First-principles data

When a vacant oxygen site near the boundary between the HfO2 overlayer and indium-terminated InP(001) (2.1 Å into the amorphous HfO2 from interface 1, the upper cation-terminated (001) face of InP against HfO2, at a site bonded to 3 Hf) is calculated with TASK (remark: one site in one model; shallow levels aren't counted; includes a wider rearrangement of the stack; a lower structure may be missing), the stable charge state q for EF anywhere in the InP band gap is 2 e.